DFT results

We ran ωB97X-D3(BJ) (ωB97X-V for some structures) on the gas-phase reaction MoO2Br2 + Si(NH2)4 → MoO(OSi(NH2)3)(NH2)Br2 (second reactant: a molecular model of an amino group; surface modeled: silicon nitride) (remark: the new group bends back onto the metal, which a surface may not allow) and found that its reaction entropy at 298 K and 1 bar is -171.7 J/(mol K) and its zero-point contribution to the reaction enthalpy is 4.5 kJ/mol.

We ran r2SCAN meta-GGA on fcc Cu(100) capped with a thin melt-quenched Al layer (layer loading 26 atoms per square nanometre, mean of 2 model structures, 102 Å² cell in plane) (remark: not checked against measurements; a learned potential made the layer; so thin a layer can crystallize, which makes the result depend on the cell) and found that its fraction of reflected electrons that keep their in-plane wavevector is 0.69 and its fraction of electrons reflected into another band is 0.00.